Computed values

| compound | symmetry | system | theory | result |
|---|---|---|---|---|
| MgRu2Ta | Fm-3m | - | BEEF-vdW | formation energy per atom -0.35 eV per atom |
| Al3InN5Sc | R3m | -2.4% strain applied along the [0001] axis | r2SCAN | unit-cell edge length a 3.260 angstrom; cell length c 39.25 angstrom; calculated density 4.285 g cm⁻³; avg. NN distance r_NN 1.925 angstrom; smallest first-neighbour distance of scandium 2.022 angstrom; maximum distance from Sc to its first-shell neighbors 2.102 angstrom |
| S3SnSr | R-3c | - | r2SCAN | lowest optical phonon frequency at Γ (imaginary shown as negative) -70.81 cm^-1 |
| Au2CdMg3Pd6 | I4mm | - | PBEsol | density of states within about 0.4 eV of the Fermi energy 0.297 states/eV per atom |